DFT results

According to r2SCAN+rVV10, tantalum cluster containing 4 atoms, supported on copper(111) (most stable three-dimensional or standing geometry) has a r_min(Ta-Ta) within the cluster of 2.57 Å, a nearest-neighbor distance to a surface Cu atom of 2.49 Å, a sum of the Bader charges of the cluster atoms of 1.36 e, a Hirshfeld-partitioned net spin moment on the supported cluster of 0.0 Bohr magnetons and a cluster/support interaction energy with the isolated cluster kept at its adsorbed geometry (positive for attraction) of 8.39 eV. At the r2SCAN+rVV10 level, an adsorbed tantalum cluster of 2 atoms on the clean W-terminated WC(0001) surface (most stable flat-lying geometry) shows a r_min(Ta-Ta) within the cluster of 2.50 Å, a nearest-neighbor distance to a surface W atom of 2.54 Å, a sum of the Bader charges of the cluster atoms of 0.30 e, a Hirshfeld-partitioned net spin moment on the supported cluster of 0.0 Bohr magnetons and a cluster/support interaction energy with the isolated cluster kept at its adsorbed geometry (positive for attraction) of 10.42 eV. At the r2SCAN+rVV10 level, 4-atom tantalum nucleus on α-cristobalite SiO2(101) bearing 4.9 single (non-geminal) silanols per nm² (most stable three-dimensional or standing geometry) shows a r_min(Ta-Ta) within the cluster of 2.51 Å, a nearest-neighbor distance to a surface O atom of 2.12 Å, a sum of the Bader charges of the cluster atoms of 1.24 e, a Hirshfeld-partitioned net spin moment on the supported cluster of 0.0 Bohr magnetons and a cluster/support interaction energy with the isolated cluster kept at its adsorbed geometry (positive for attraction) of 2.59 eV. According to r2SCAN+rVV10, a 3-atom Ta cluster on bare MgO(100) (lowest flat-lying form) has a r_min(Ta-Ta) within the cluster of 2.45 Å, a nearest-neighbor distance to a surface O atom of 2.08 Å, a sum of the Bader charges of the cluster atoms of -0.10 e, a Hirshfeld-partitioned net spin moment on the supported cluster of 4.2 Bohr magnetons and a cluster/support interaction energy with the isolated cluster kept at its adsorbed geometry (positive for attraction) of 3.85 eV. According to r2SCAN+rVV10, 3-atom Ta cluster on clean Si(100), p(2×2) asymmetric-dimer reconstruction (most stable flat-lying geometry) (remark: an atom lies within the surface; the flat form isn't level) has a r_min(Ta-Ta) within the cluster of 2.62 Å, a nearest-neighbor distance to a surface Si atom of 2.53 Å, a sum of the Bader charges of the cluster atoms of 1.96 e, a Hirshfeld-partitioned net spin moment on the supported cluster of 0.8 Bohr magnetons and a cluster/support interaction energy with the isolated cluster kept at its adsorbed geometry (positive for attraction) of 12.26 eV. At the r2SCAN+rVV10 level, a supported Ta_6 cluster on a single layer of WS2 (most stable flat-lying geometry) (remark: the flat form isn't level) shows a r_min(Ta-Ta) within the cluster of 2.50 Å, a nearest-neighbor distance to a surface S atom of 2.34 Å, a sum of the Bader charges of the cluster atoms of 2.70 e, a Hirshfeld-partitioned net spin moment on the supported cluster of 0.4 Bohr magnetons and a cluster/support interaction energy with the isolated cluster kept at its adsorbed geometry (positive for attraction) of 7.00 eV.